| Formula | Symmetry | Case | Method | Remark | Result |
|---|---|---|---|---|---|
| Ga<sub>3</sub>AlN<sub>3</sub>As | Cm, monoclinic | - | v2-sregTM | - | density of states N(E) averaged over approximately E<sub>F</sub> ± 0.4 eV 0.058 states/eV per atom |
| In<sub>2</sub>AlF<sub>6</sub> | C2/m, monoclinic | O<sub>F</sub> (2-fold site), O doping level: 8.33% | WC | doubtful: the average over energy may be far from the value at the Fermi level itself, and can even change the other way | density of states N(E) averaged over approximately E<sub>F</sub> ± 0.4 eV 0.148 states/eV per atom |
| LaH<sub>2</sub>F | P6<sub>3</sub>mc, hexagonal | - | AM05 | doubtful: it includes the strain energy of another functional's geometry | excess enthalpy over a mechanical mixture of P63/mmc LaF<sub>3</sub> and P63/mmc LaH<sub>3</sub> 35.74 meV per atom |
| Li<sub>2</sub>MgSi | F-43m, cubic | Mg<sub>Li</sub> (q = 0) (next to 4 Li and 4 Si), supercell size: 64 atoms | GGA-PBEsol | - | theoretical energy gap between occupied and unoccupied states 0.000 eV |
| HfSnS<sub>3</sub>Se | Imm2, orthorhombic | - | HSE12s | - | effective mass of electrons 0.20 m_e |
| grossite CaAl<sub>4</sub>O<sub>7</sub> | - | Ge<sub>O</sub> (site 1 of 4), substituted fraction x = 1/28 | r²SCAN | - | energy of substitution 9.56 eV |
| Zr8C3N4 | C2/m | - | LDA | - | density of states N(E) averaged over approximately E<sub>F</sub> ± 0.4 eV 0.267 states/eV per atom |
| Pb<sub>8</sub>Se<sub>3</sub>S<sub>5</sub> | P2/m, monoclinic | - | LAK | - | median of the energy distribution of optical transitions 3.440 eV |